Simulation summary

At the DFT (PBE) level, Co₄AgCuNa₂O₈ (P1̄) (remark: doubtful: it includes the strain energy of another functional's geometry) shows an E_form of -0.91 eV/atom.

At the DFT (PBEsol) level, ordered InP₀.₅As₀.₅ (Pm) shows an E_form of -0.20 eV/atom.

According to DFT-LDA, Al₂Ga (C2/c) (remark: doubtful: it includes the strain energy of another functional's geometry) has an E_form of 0.04 eV/atom.

According to PBE+D3(BJ), ZnTe (remark: doubtful: it includes the strain energy of another functional's geometry) has an E_form of -0.38 eV/atom. In the lab, it shows a formation enthalpy of -0.609 eV/atom (298 K).

At the r2SCAN meta-GGA level, Mo3Co3Sn2Si2 (Pm) shows an E_form of 0.02 eV/atom.

According to PBE+D3(BJ), BiSbTe₃ (P2/m) has an E_form of -0.17 eV/atom.

According to revPBE+D3(BJ), ordered Mg₀.₅Cd₀.₅In₂O₄ (F4̄3m) has an E_form of -1.58 eV/atom.

According to SevenNet-0 (machine-learned potential), Ni₂Pt₂CoMn₃ (C2/m) (remark: doubtful: it relaxed to a cell whose proportions differ from the given one's by over 8%) has an E_form of -0.15 eV/atom.

According to DFT (PBE), ordered VCoSn₀.₂₅Si₀.₇₅ (P4̄3m) has an E_form of -0.42 eV/atom.

According to DFT (PBE), SnAlMg₆ (P6̄m2) has an E_form of -0.05 eV/atom.

At the r2SCAN meta-GGA level, In₂BP₂As (I4̄m2) (remark: doubtful: it includes the strain energy of another functional's geometry) shows an E_form of -0.01 eV/atom.

At the LAK level, La₂Mg₁₇ (P6₃/mmc) (remark: doubtful: it includes the strain energy of another functional's geometry) shows an E_form of -0.11 eV/atom.

According to vdW-DF, SnGeSi2O8 (Immm) has an E_form of -1.91 eV/atom.

At the DFT (PBE) level, hexagonal WO₃ (P6/mmm) shows an E_form of -2.13 eV/atom. Experimentally, WO3 (P21/c) has a formation enthalpy of -2.116 eV/atom.

According to r2SCAN meta-GGA, Ta₂Y₅LaO₁₄ (C2/m) has an E_form of -3.76 eV/atom.

According to PET-OMat-S (machine-learned potential), ordered HgTe₀.₂₅S₀.₇₅ (P4̄3m) has an E_form of -0.11 eV/atom.